Calculated properties

We ran r2SCAN+rVV10 on the band of the antisymmetric Si-H stretch of SiH3 bonded to Si (one mode per cell) at the reacting site after the step Si2H6(g) → Si2H5* + H* (at two bonded surface atoms (bare Ge and bare Ge)) on Ge(110) covered with hydrogen except at the reacting site (1.4 nm² cell) (remark: the product may have lower forms) and found that its harmonic frequency ω is 2227 cm⁻¹, its anharmonic vibrational frequency in the Morse approximation is 2150 cm⁻¹ and its ω_harm (D in place of H) is 1610 cm⁻¹.

We ran PBEsol ΔSCF on HSE06 geometries on a C atom (bonded to 3 Si at 1.76 to 1.77 Å; 3.2 Å from the defect's centre; 1.5 Å into the 4H-SiC from the interface at the Si face (0001) of 4H-SiC) at a regular C-C bond with added H (charge -1; 0.5 Å into the 4H-SiC from the interface at the Si face (0001) of 4H-SiC) in a stack of polar-face SiO2/4H-SiC interface model 4 (remark: atoms' shifts narrowly missed their lab check; one small model of the interface; the named bond stays whole, and another breaks) and found that its C 1s BE shift (reference: mean peak position inside defect-free 4H-SiC) is -2.29 eV, its initial-state term of the C 1s XPS chemical shift, measured from the mean peak position within the 4H-SiC of the defect-free model is -2.28 eV and its screening contribution to the C 1s binding-energy shift, referenced to the average peak position inside the 4H-SiC without the defect is -0.01 eV.

We ran r2SCAN ΔSCF on N on O's site next to a vacancy of O in bixbyite In2O3 [Ia-3] (charge +1, atom: O with 4 In at 2.14 to 2.28 Å, 2.7 Å from the defect) (remark: such values missed their lab check) and found that its binding-energy shift of the O 1s photoemission peak from its position in the defect-free material is 0.78 eV, its initial-state O 1s binding-energy shift with respect to the pristine crystal is 0.91 eV and its final-state contribution to the O 1s core-level shift relative to the perfect crystal is -0.13 eV.

When MoOCl2* dissociation to MoCl2* + O* over the hexagonal MoSi2(10-11) surface with Si termination is calculated with RPBE//rev-vdW-DF2, the forward activation barrier from the adsorbed reactant is 0.94 eV.

When gaseous Ru(PhEt)(dmbd) (name: (2,3-dimethylbutadiene)(ethylbenzene)ruthenium) is calculated with binary-encounter-Bethe (BEB) theory on Hartree-Fock orbitals with an ωB97M-V threshold (remark: not checked against measurements; Hartree-Fock's electronic state may differ from DFT's), the σ_ion (total, electron impact, 50 eV) is 36.6 Å², the σ_ion (total, electron impact, 70 eV) is 38.7 Å², the σ_ion (total, electron impact, 100 eV) is 37.7 Å², the σ_ion (total, electron impact, 200 eV) is 30.0 Å², the σ_ion (total, electron impact, 500 eV) is 17.6 Å² and the σ_ion (total, electron impact, 1000 eV) is 10.7 Å².

When the reaction Ti(C6H6)2(g) + Si2H6(g) → TiSi2(s) + 2 C6H6(g) + 3 H2(g) is calculated with ωB97M-V with measured sublimation enthalpies and rev-vdW-DF2's formation energy of the solid (remark: this method missed its lab check), the reaction enthalpy ΔH at T = 298 K is -3.00 eV.

When the reaction O-H* + RuCp2 → O-Ru(C5H5)* + CpH (RuCp2 = bis(cyclopentadienyl)ruthenium) at a full inhibitor layer of butylphosphonic acid (bound by BuPO3H2 + OH* → PC4H10O3* + H2O; 3.4 per nm²) on non-crystalline SiO2 with 4.1 surface OH groups per square nanometer (1.45 nm² cell, gas at 10 Pa) is calculated with transition-state theory on optB88-vdW//r2SCAN+rVV10 (remark: not checked against measurements; a structure isn't fully relaxed; from a constrained structure, not a true saddle; one patch of a glass that a learned potential made; the slab has a lower form; with estimated vibrations), the log k (base 10, k in s⁻¹) for the surface reaction from the adsorbed state at 250 °C is -52.6.

We ran r²SCAN on an In atom (neighbours O at 2.10, 2.11, 2.19, 2.21, 2.22 and 2.33 Å; nearest metal In at 3.00 Å; 3.0 Å from the defect) at interstitial H (charge 0; as H on metal; nearest metals Zn at 1.7 Å, Zn at 2.0 Å, In at 2.9 Å, In at 3.0 Å and In at 3.2 Å) in a-InGaZnO (In:Ga:Zn = 3:1:1) (remark: a learned potential made the glass; the structure isn't a minimum in HSE06; this method's Ga and In couplings were 30 to 70% too small in two measured radicals; the isotropic part lacks core polarization; this form is never the stable one in HSE06) and found that its A_iso(¹¹⁵In) is -52.9 MHz, its A_min(¹¹⁵In) (hyperfine principal value of smallest magnitude) is -52.3 MHz, its ¹¹⁵In HFCC (intermediate-magnitude principal component) is -52.4 MHz and its ¹¹⁵In HFCC (largest-magnitude principal component) is -54.0 MHz.

When layered hexagonal AlN, held flat, with Zr substituted on 6.25% of cation sites and 2.08% of cation sites left vacant for charge compensation (stress-free, one quasi-random Al44Zr3N48 cell) is calculated with r2SCAN+rVV10, the cell volume per cation is 20.01 Å³ and the lattice constant ratio (c/a) is 1.258.

When decomposition of adsorbed CCHCHCHCCHC to adsorbed CHCCHCHCHC and adsorbed atomic carbon on the Ir(111) surface is calculated with optB88-vdW//rev-vdW-DF2 (remark: not checked against measurements), the ΔEr (each adsorbed species calculated separately) is 0.15 eV.

When interstitial silver (Ag_i) in Ta4N5 [I4/m] is calculated with r²SCAN, the QTAIM atomic charge q(Ag) is 0.50 e, the Ag magnetic moment is 0.0 μ_B, the relaxation volume is 10.3 Å³ and the nearest Ag–N separation is 2.29 Å.

We ran r2SCAN+rVV10 on one H2O molecule on free-standing graphene with a six-atom hole (one ring) whose 6 rim atoms are replaced by N (dissociated and chemisorbed) (remark: one such state, which may not be the lowest) and found that its centre-of-mass distance to the sheet's mid-plane is 0.01 Å, its COM-to-defect-center distance projected onto the sheet plane is 1.47 Å, its Bader charge of the molecule's atoms together is 0.55 e, its shortest interatomic distance between the molecule's oxygen and the sheet's nitrogen is 1.32 Å, its shortest interatomic distance between the molecule's hydrogen and the sheet's nitrogen is 1.03 Å and its longest O-H distance between the molecule's formerly bonded atoms is 1.708 Å.

When the O-site Cl dopant in a-InGaZnO4 (3 K/ps quench) is calculated with HISS (remark: a learned potential made the glass; not checked against measurements; some of its traps are shallow in r2SCAN, and may ionise in a larger cell), the standard deviation of the (+1/-1) charge transition level over sites is 0.12 eV.

We ran RPBE on rescaled r2SCAN geometries on interstitial hydrogen (H_i) in V (vanadium metal) [Im-3m] (under 1 bar of H2, if no compound forms) (remark: run without spin, though r2SCAN would give the crystal moments) and found that its log10 of the hydrogen solubility (atoms per host atom) at 800 °C is -2.1.

When an adlayer of CuCp on Al-terminated θ-CuAl2(001) (1.46 nm² cell) is calculated with optB88-vdW//rev-vdW-DF2 (remark: not checked against measurements), the integral formation energy per adsorbate at 4.8 nm⁻², Cu(s)/CH4(g)/H2(g) references is 5.71 eV and the integral formation energy per adsorbate at 5.5 nm⁻², Cu(s)/CH4(g)/H2(g) references is 5.96 eV.

We ran LAK on r2SCAN geometries on an O atom (bonded to 1 Ga and 2 Zn; 3.17 Å from the defect) at an O vacancy (charge 0; the missing O was bonded to 1 Ga and 2 Zn; nearest metals Ga at 1.4 Å, Zn at 1.6 Å, Zn at 2.2 Å, Ga at 3.1 Å and Ga at 3.5 Å) in Ga-Zn-O in the amorphous phase (Ga:Zn at. ratio 1:1) (remark: such values missed their lab check; a learned potential made the glass) and found that its ¹⁷O C_Q is 4.10 MHz.

We ran LAK ΔSCF on r2SCAN geometries on a Ga atom (neighbours O at 1.82, 1.85 and 1.89 Å; H at 1.56 Å; nearest metal Ga at 2.97 Å; 1.56 Å from the defect) at interstitial H (charge -1; as H on metal; nearest metals Ga at 1.6 Å, Zn at 2.1 Å, Ga at 2.6 Å, Zn at 2.7 Å and Ga at 3.1 Å) in amorphous In-Ga-Zn oxide (In:Ga:Zn = 1:1:2) (remark: not checked against measurements; a learned potential made the glass; usually not the lowest form at this charge; without the cell's charged background, about 0.2 eV higher per unit of positive charge) and found that its Ga 2p chemical shift in binding energy, referenced to the average of all Ga sites in the defect-free film is -0.25 eV.

We ran r2SCAN+rVV10 on the reaction Si-CH3 + H2 → Si-H + CH4 of one molecule with one Si-CH3 bond in Si27C18O45H54 supercell representing low-k OSG (SiCOH) with 2 terminal methyls per 3 Si (at one 1.84 Å bond picked for a low product, with the attacked Si bonded to 3 O and 1 C, and the leaving C to 3 H and 1 Si at angles of 107°, 112° and 113° to the bond, at the transition state) (remark: the glass is a bond-switching model; other bonds change too) and found that its net charge on the attacked Si by Bader partitioning is 3.19 e, its Bader charge q(C) of the leaving atom is -0.54 e, its net Bader charge on the reacting molecule's attacking H is -0.52 e and its q_Bader(transferred H) is 0.10 e.

We ran r2SCAN molecular dynamics on one impact of a neutral 25 eV Ar atom on (100)-oriented Si slab with a 2×1 reconstruction and every dimer atom singly terminated by H (incident along the normal, on a line that passes 0.35 Å from H 1.4 Å above the top and 0.28 Å from Si at the top, slab at 0 K, depths below the host's highest atom, negative above it) (remark: one trajectory, not a mean) and found that its projectile depth in the 34.7 fs snapshot is -1.10 Å, its projectile depth in the 56.9 fs snapshot is -0.62 Å, its projectile depth in the 116.4 fs snapshot is -0.42 Å, its projectile depth in the 182.6 fs snapshot is -0.68 Å, its projectile depth in the 291.3 fs snapshot is -2.28 Å and its projectile depth in the 353.5 fs snapshot is -3.35 Å.

We ran PBE0-D3(BJ)//ωB97X-D3(BJ) on the gas-phase dissociative electron attachment e⁻ + Ru(allyl)I(CO) → Ru(allyl)(CO)⁻ + I (remark: not checked against measurements; a ground state's spin is unsure) and found that its thermochemical threshold at 0 K is 1.98 eV.

We ran ωB97M-V//r2SCAN+rVV10 on the etch step (*N)2(*NH)SiF + H2(g) → (*N)2SiHF···*NH2 (H2 adding across the Si-N back bond (to *NH)) on β-Si3N4 (0001) slab with 6.0 surface NH2 and 6.0 surface NH per square nanometer (1.50 nm² cell) (remark: r2SCAN+rVV10 missed its lab check on barriers) and found that its activation energy Ea, referenced to the adsorbed state is 2.79 eV, its transition state energy with respect to the separated reactants is 2.75 eV and its activation energy of the reverse reaction is 0.96 eV.

We ran r2SCAN+rVV10 on initially bare Mo(110), after adsorbing 7.2 S per nm² (0.84 nm² cell) and found that its mean net atomic charge (Bader) before modification, surface Mo that gains 1 added S neighbors is -0.07 e, its mean Bader charge of surface Mo bonded to 1 added S, after modification is 0.29 e, its mean Mo–Mo back-bond length before modification, for back bonds that stay intact, surface Mo bonded to 1 of the added S is 2.695 Å and its average length of the unbroken Mo–Mo back bonds after surface modification, for surface Mo atoms with 1 added S attached is 2.708 Å.

We ran B2GP-PLYP-D3(BJ)//ωB97X-D3(BJ) on the gas-phase ion-pair formation e⁻ + H3PO4 → PO(OH)2⁺ + OH⁻ + e⁻ (parent molecule: phosphoric acid) (remark: not checked against measurements) and found that its thermochemical threshold at 0 K is 11.40 eV.

When MeCHO adsorbed on amorphous Si2N2O with 1.7 NH2, 3.4 OH and 3.4 NH per nm² (coverage 0.85 per nm², reacted: C2H6NO (with NH2 from the surface, on Si)) is calculated with ωB97M-V//r2SCAN+rVV10 (remark: not checked against measurements; one small patch, and a learned potential made the glass; the surface is metastable, as it has a lower form; other products may be lower), the reaction energy for chemisorption from the gas, with reaction at the surface (negative = exothermic) is -1.30 eV.

When the reaction Ru(cymene)(tmm)* → Ru(cymene)* + tmm* on Ru(0001) precovered with 10.1 H per nm² (1.59 nm² cell, cymene: p-cymene, tmm: trimethylenemethane) is calculated with harmonic transition-state theory on RPBE//rev-vdW-DF2 (remark: the search may have missed a lower arrangement of the layer; the path may rise further; only an estimate, as no saddle converged; may be too fast, as any rise to the separated fragments isn't counted; the reactant is unbound in this method, so this means little), the log₁₀ of the forward rate constant kf (s⁻¹) at 200 °C is 13.0, the log₁₀ of the forward rate constant kf (s⁻¹) at 300 °C is 13.1 and the log₁₀ of the forward rate constant kf (s⁻¹) at 400 °C is 13.1.

When a pair of neutral Ar and Lu atoms in vacuum (lowest electronic state found, relative to the separate atoms) is calculated with scalar-relativistic MP2 (remark: not checked against measurements), the pair interaction energy at an interatomic distance of 1.6 Å is 14.33 eV, the pair interaction energy at an interatomic distance of 1.8 Å is 7.064 eV, the pair interaction energy at an interatomic distance of 2 Å is 3.526 eV, the pair interaction energy at an interatomic distance of 2.2 Å is 1.875 eV, the pair interaction energy at an interatomic distance of 2.4 Å is 1.102 eV and the pair interaction energy at an interatomic distance of 2.6 Å is 0.648 eV.

When an O atom (bonded to 2 In and 2 Zn at 2.04 to 2.27 Å) in In-Zn-O in the amorphous phase (In:Zn at. ratio 1:1) (defect-free, quenched sample 4) is calculated with HSE06 on r2SCAN geometries (remark: such values missed their lab check; a learned potential made the glass), the ¹⁷O C_Q is -1.79 MHz.

We ran r2SCAN+rVV10 on a wurtzite-type Al0.67Sc0.33N(0001) capacitor with Ti-terminated TiC(111) electrodes at zero bias (8 cation planes thick, ordered alloy with zigzag chains of the rarer cation, rock-salt TiC strained to fit the film, abrupt single-domain model, planes counted from the interface that the polarization points away from) (remark: not checked against measurements; the electrode is strained by up to 7.1%) and found that its out-of-plane polar displacement of cations relative to anions in cation layer 7 is 0.47 Å and its out-of-plane polar displacement of cations relative to anions in cation layer 8 is 0.42 Å.

We ran r2SCAN+rVV10 with PBEsol's Born charges and ε∞ on perovskite BaSnO3 ((110) film at +2% biaxial strain, space group Cmmm, pseudocubic axes a ≤ b, single domain at 0 K and fixed strain) (remark: not checked against measurements) and found that its average static dielectric constant is 20.6, its zero-frequency dielectric constant for E ⊥ film plane is 18.1, its a-axis static dielectric constant is 19.6, its static dielectric constant along b is 19.5 and its static permittivity εc is 22.7.

When (cyclopentadienyl)tris(dimethylamido)hafnium adsorbed on a full inhibitor layer of HCOOH (bound by HCOOH + OH* → CHO2* + H2O; 6.7 per nm²) on non-crystalline HfO2 with 6.7 surface OH groups per square nanometer (1.19 nm² cell, gas at 10 Pa) is calculated with transition-state theory on optB88-vdW//r2SCAN+rVV10 (remark: not checked against measurements; one patch of a glass that a learned potential made; with estimated vibrations), the log10(θ) at adsorption-desorption equilibrium for the intact molecule, 250 °C, reactions ignored is -4.0.

We ran r2SCAN+rVV10//rev-vdW-DF2 on NH/ScSi(010) (Sc/Si-terminated, axis convention c < a < b) (remark: the same calculation in rev-vdW-DF2 missed its lab check; the program warned about an electronic state) and found that its formation energy referenced to gas-phase NH3 and H2 is -0.40 eV.

We ran ωB97M(2)//PBE0-D3(BJ) on the gas-phase reaction Al(OMe)3 + H2O → Al(OH)(OMe)2 + MeOH (remark: not checked against measurements) and found that its enthalpy change of the reaction at 298 K is -2.6 kJ/mol.